{"compound": "WS2 monolayer", "system": "recoil ejection of S from the surface, kick 25° from the outward normal at a random open azimuth to the S atom, which has 3 S-W bonds to the surface and is outermost, 1.39 nm² cell at 0 K", "method": "r2SCAN molecular dynamics", "remark": "not checked against measurements", "threshold recoil energy [eV]": 6.44, "threshold recoil energy divided by the unrelaxed removal energy": 1.03}
{"compound": "gas-phase dissociative ionization e⁻ + GeH3(OtBu) → GeH2(OtBu) + H⁺ + 2 e⁻", "method": "B2GP-PLYP-D3(BJ)//ωB97X-D3(BJ)", "remark": "not checked against measurements", "Eth (thermochemical, 0 K) [eV]": 17.00}
{"compound": "wurtzite Al0.67Sc0.33N with B on 16.7% of the cation sites", "system": "(0001) film at -1% biaxial strain, one quasi-random Al24Sc16B8N48 cell", "method": "r2SCAN+rVV10", "remark": "not checked against measurements", "static k value perpendicular to the c-axis at fixed strain": 11.03, "static relative permittivity εr along c at constant strain": 15.86}
{"compound": "hexagonal close-packed Os", "method": "RPBE + Boltzmann transport", "EMFP at 295 K, ∥ a (ρλ product / phonon-limited resistivity) [nm]": 7.31, "electron mean free path λ along c at 295 K, from the ρλ product and the phonon-limited resistivity [nm]": 7.25, "electron mean free path along [100], weighted by contribution to the current, at 295 K [nm]": 7.98, "c-axis electron mean free path at 295 K (current-weighted average) [nm]": 7.79}